{"formula": "a-InGaZnO (In:Ga:Zn = 1:1:2)", "case": "O atom (of a hydroxyl; neighbours Zn at 1.94 Å (which has 4 O), Zn at 2.14 Å (5 O), Zn at 2.16 Å (4 O); H at 0.967 Å; 0.97 Å from the defect) at interstitial H (charge +1; as a hydroxyl; nearest metals Zn at 2.5 Å, Zn at 2.6 Å, Zn at 2.6 Å, Zn at 2.9 Å and Zn at 3.0 Å), 1 eV broadening, energies calibrated against the measured ZnO peak", "xc": "r2SCAN with a full core hole", "remark": "not checked against measurements; a learned potential made the glass; includes a lasting rearrangement of the glass", "O K-edge XANES peak height (absolute cross section, peak 1 of 3) [Mb]": 1.58, "absolute height of the 2nd of 3 peaks in the oxygen K-edge absorption spectrum [Mb]": 0.61, "peak absorption cross section σ_peak at the oxygen K edge (3rd peak out of 3) [Mb]": 0.54}
{"formula": "amorphous InGaZnO4 (cooled at 270 K/ps)", "case": "O atom (neighbours Zn at 2.01 Å (which has 4 O), Zn at 2.05 Å (4 O), Zn at 2.05 Å (4 O), In at 2.19 Å (6 O)), defect-free, quenched sample 5, 1 eV broadening, energy scale calibrated to ZnO's measured peak", "xc": "r2SCAN with half a core hole", "remark": "not checked against measurements; a learned potential made the glass", "O K-edge XANES peak height (absolute cross section, peak 1 of 3) [Mb]": 0.91, "absolute height of the 2nd of 3 peaks in the oxygen K-edge absorption spectrum [Mb]": 0.96, "peak absorption cross section σ_peak at the oxygen K edge (3rd peak out of 3) [Mb]": 0.69}
{"formula": "amorphous indium gallium oxide with an atomic In:Ga ratio of 3:1", "case": "O atom (neighbours In at 2.17 Å (which has 5 O), In at 2.19 Å (5 O), In at 2.26 Å (4 O), In at 2.32 Å (5 O); 2.41 Å from the defect) at an O vacancy (charge 0; the missing O was bonded to 3 In; nearest metals In at 1.6 Å, In at 1.8 Å, In at 2.3 Å, Ga at 3.6 Å and In at 3.8 Å), 1 eV broadening, energies calibrated against the measured ZnO peak", "xc": "r2SCAN with half a core hole", "remark": "not checked against measurements; a learned potential made the glass", "O K-edge XANES peak height (absolute cross section, peak 1 of 5) [Mb]": 1.39, "absolute height of the 2nd of 5 peaks in the oxygen K-edge absorption spectrum [Mb]": 0.93, "peak absorption cross section σ_peak at the oxygen K edge (3rd peak out of 5) [Mb]": 0.80, "O K-edge XAS intensity at the top of peak 4 of 5 (as a cross section) [Mb]": 0.44, "O K-edge XAS intensity at the top of peak 5 of 5 (as a cross section) [Mb]": 0.42}
{"formula": "a-InGaZnO (In:Ga:Zn = 2:1:1)", "case": "O atom (neighbours Zn at 1.91 Å (which has 3 O), Zn at 1.97 Å (4 O), In at 2.15 Å (5 O), Zn at 2.19 Å (5 O)), pristine structure from quench run 7, 1 eV line broadening, absolute energy scale set by the measured peak of ZnO", "xc": "r2SCAN with half a core hole", "remark": "not checked against measurements; a learned potential made the glass", "O K-edge XANES peak height (absolute cross section, peak 1 of 3) [Mb]": 1.14, "absolute height of the 2nd of 3 peaks in the oxygen K-edge absorption spectrum [Mb]": 0.84, "peak absorption cross section σ_peak at the oxygen K edge (3rd peak out of 3) [Mb]": 0.62}
{"formula": "amorphous indium zinc oxide with an atomic In:Zn ratio of 1:3", "case": "O atom (neighbours Zn at 1.93 Å (which has 4 O), Zn at 1.93 Å (4 O), In at 2.02 Å (4 O)), pristine structure from quench run 6, 1 eV line broadening, absolute energy scale set by the measured peak of ZnO", "xc": "r2SCAN with half a core hole", "remark": "not checked against measurements; a learned potential made the glass", "O K-edge XANES peak height (absolute cross section, peak 1 of 2) [Mb]": 1.19, "absolute height of the 2nd of 2 peaks in the oxygen K-edge absorption spectrum [Mb]": 0.48}
{"formula": "amorphous gallium zinc oxide with an atomic Ga:Zn ratio of 1:1", "case": "O atom (neighbours Ga at 1.85 Å (which has 4 O), Ga at 1.88 Å (4 O), Zn at 1.94 Å (4 O)), pristine structure from quench run 1, 1 eV line broadening, absolute energy scale set by the measured peak of ZnO", "xc": "r2SCAN with a full core hole", "remark": "not checked against measurements; a learned potential made the glass", "O K-edge XANES peak height (absolute cross section, peak 1 of 2) [Mb]": 0.91, "absolute height of the 2nd of 2 peaks in the oxygen K-edge absorption spectrum [Mb]": 1.12}
{"formula": "a-InGaZnO (In:Ga:Zn = 1:4:1)", "case": "O atom (neighbours Ga at 1.84 Å (which has 4 O), Zn at 2.04 Å (5 O), Ga at 2.18 Å (5 O), In at 2.27 Å (6 O)), pristine structure from quench run 5, 1 eV line broadening, absolute energy scale set by the measured peak of ZnO", "xc": "r2SCAN with a full core hole", "remark": "not checked against measurements; a learned potential made the glass", "O K-edge XANES peak height (absolute cross section, peak 1 of 2) [Mb]": 1.08, "absolute height of the 2nd of 2 peaks in the oxygen K-edge absorption spectrum [Mb]": 1.03}
{"formula": "amorphous Ga2O3 (a-Ga2O3)", "case": "O atom (neighbours Ga at 1.91 Å (which has 4 O), Ga at 1.93 Å (5 O), Ga at 2.24 Å (5 O), Ga at 2.27 Å (5 O); 1.55 Å from the defect) at an O vacancy (charge +2; the missing O was bonded to 3 Ga; nearest metals Ga at 1.7 Å, Ga at 2.0 Å, Ga at 2.8 Å, Ga at 3.3 Å and Ga at 3.3 Å), 1 eV broadening, energies calibrated against the measured ZnO peak", "xc": "r2SCAN with half a core hole", "remark": "not checked against measurements; a learned potential made the glass; includes a lasting rearrangement of the glass", "O K-edge XANES peak height (absolute cross section, peak 1 of 2) [Mb]": 1.46, "absolute height of the 2nd of 2 peaks in the oxygen K-edge absorption spectrum [Mb]": 1.24}
{"formula": "amorphous In-Zn oxide (In:Zn = 2:1)", "case": "O atom (neighbours In at 2.06 Å (which has 5 O), In at 2.17 Å (6 O), In at 2.25 Å (6 O), In at 2.30 Å (5 O)), defect-free, quenched sample 7, 1 eV broadening, energy scale calibrated to ZnO's measured peak", "xc": "r2SCAN with half a core hole", "remark": "not checked against measurements; a learned potential made the glass", "O K-edge XANES peak height (absolute cross section, peak 1 of 4) [Mb]": 1.45, "absolute height of the 2nd of 4 peaks in the oxygen K-edge absorption spectrum [Mb]": 0.77, "peak absorption cross section σ_peak at the oxygen K edge (3rd peak out of 4) [Mb]": 0.68, "O K-edge XAS intensity at the top of peak 4 of 4 (as a cross section) [Mb]": 0.51}
{"formula": "amorphous indium zinc oxide with an atomic In:Zn ratio of 1:2", "case": "O atom (neighbours Zn at 2.03 Å (which has 5 O), In at 2.14 Å (6 O), Zn at 2.15 Å (4 O), In at 2.19 Å (5 O)), pristine structure from quench run 4, 1 eV line broadening, absolute energy scale set by the measured peak of ZnO", "xc": "r2SCAN with a full core hole", "remark": "not checked against measurements; a learned potential made the glass", "O K-edge XANES peak height (absolute cross section, peak 1 of 2) [Mb]": 1.01, "absolute height of the 2nd of 2 peaks in the oxygen K-edge absorption spectrum [Mb]": 0.81}
{"formula": "amorphous gallium zinc oxide with an atomic Ga:Zn ratio of 2:1", "case": "O atom (neighbours Ga at 1.83 Å (which has 4 O), Ga at 1.84 Å (4 O), Zn at 1.94 Å (4 O); 2.25 Å from the defect) at an O vacancy (charge 0; the missing O was bonded to 2 Ga and 1 Zn; nearest metals Ga at 1.4 Å, Ga at 1.7 Å, Zn at 2.3 Å, Ga at 3.1 Å and Ga at 3.1 Å), 1 eV broadening, energies calibrated against the measured ZnO peak", "xc": "r2SCAN with a full core hole", "remark": "not checked against measurements; a learned potential made the glass", "O K-edge XANES peak height (absolute cross section, peak 1 of 2) [Mb]": 1.10, "absolute height of the 2nd of 2 peaks in the oxygen K-edge absorption spectrum [Mb]": 0.45}
{"formula": "amorphous In-Ga-Zn oxide (In:Ga:Zn = 3:2:1)", "case": "O atom (neighbours Ga at 1.88 Å (which has 5 O), Zn at 1.98 Å (4 O), In at 2.12 Å (6 O), Ga at 2.22 Å (5 O)), defect-free, quenched sample 4, 1 eV broadening, energy scale calibrated to ZnO's measured peak", "xc": "r2SCAN with a full core hole", "remark": "not checked against measurements; a learned potential made the glass", "O K-edge XANES peak height (absolute cross section, peak 1 of 2) [Mb]": 1.27, "absolute height of the 2nd of 2 peaks in the oxygen K-edge absorption spectrum [Mb]": 0.85}
{"formula": "amorphous gallium zinc oxide with an atomic Ga:Zn ratio of 1:5", "case": "O atom (neighbours Ga at 1.84 Å (which has 4 O), Zn at 1.98 Å (4 O), Zn at 2.00 Å (4 O)), pristine structure from quench run 7, 1 eV line broadening, absolute energy scale set by the measured peak of ZnO", "xc": "LAK with a full core hole on r2SCAN geometries", "remark": "not checked against measurements; a learned potential made the glass", "O K-edge XANES peak height (absolute cross section, peak 1 of 2) [Mb]": 1.09, "absolute height of the 2nd of 2 peaks in the oxygen K-edge absorption spectrum [Mb]": 0.44}
{"formula": "amorphous In-Ga-Zn oxide (In:Ga:Zn = 10:1:1)", "case": "O atom (neighbours Ga at 1.83 Å (which has 4 O), In at 2.10 Å (5 O), In at 2.19 Å (6 O)), defect-free, quenched sample 7, 1 eV broadening, energy scale calibrated to ZnO's measured peak", "xc": "r2SCAN with a full core hole", "remark": "not checked against measurements; a learned potential made the glass", "O K-edge XANES peak height (absolute cross section, peak 1 of 2) [Mb]": 1.18, "absolute height of the 2nd of 2 peaks in the oxygen K-edge absorption spectrum [Mb]": 0.81}
{"formula": "a-InGaZnO (In:Ga:Zn = 3:1:2)", "case": "O atom (of a hydroxyl; neighbours In at 2.21 Å (which has 5 O), In at 2.26 Å (6 O), In at 2.37 Å (6 O); H at 0.966 Å; 0.97 Å from the defect) at interstitial H (charge +1; as a hydroxyl; nearest metals Ga at 2.7 Å, In at 2.8 Å, In at 2.8 Å, In at 2.8 Å and Zn at 2.9 Å), 1 eV broadening, energies calibrated against the measured ZnO peak", "xc": "LAK with a full core hole on r2SCAN geometries", "remark": "not checked against measurements; a learned potential made the glass; includes a lasting rearrangement of the glass", "O K-edge XANES peak height (absolute cross section, peak 1 of 3) [Mb]": 1.28, "absolute height of the 2nd of 3 peaks in the oxygen K-edge absorption spectrum [Mb]": 0.70, "peak absorption cross section σ_peak at the oxygen K edge (3rd peak out of 3) [Mb]": 0.54}
{"formula": "amorphous indium gallium oxide with an atomic In:Ga ratio of 2:1", "case": "O atom (neighbours In at 2.07 Å (which has 5 O), In at 2.08 Å (5 O), In at 2.11 Å (6 O)), pristine structure from quench run 6, 1 eV line broadening, absolute energy scale set by the measured peak of ZnO", "xc": "r2SCAN with a full core hole", "remark": "not checked against measurements; a learned potential made the glass", "O K-edge XANES peak height (absolute cross section, peak 1 of 5) [Mb]": 1.27, "absolute height of the 2nd of 5 peaks in the oxygen K-edge absorption spectrum [Mb]": 0.53, "peak absorption cross section σ_peak at the oxygen K edge (3rd peak out of 5) [Mb]": 0.67, "O K-edge XAS intensity at the top of peak 4 of 5 (as a cross section) [Mb]": 0.44, "O K-edge XAS intensity at the top of peak 5 of 5 (as a cross section) [Mb]": 0.46}
{"formula": "a-InGaZnO (In:Ga:Zn = 5:1:6)", "case": "O atom (neighbours Zn at 1.98 Å (which has 4 O), In at 2.03 Å (6 O), In at 2.06 Å (5 O)), pristine structure from quench run 5, 1 eV line broadening, absolute energy scale set by the measured peak of ZnO", "xc": "r2SCAN with a full core hole", "remark": "not checked against measurements; a learned potential made the glass", "O K-edge XANES peak height (absolute cross section, peak 1 of 3) [Mb]": 0.57, "absolute height of the 2nd of 3 peaks in the oxygen K-edge absorption spectrum [Mb]": 1.08, "peak absorption cross section σ_peak at the oxygen K edge (3rd peak out of 3) [Mb]": 0.88}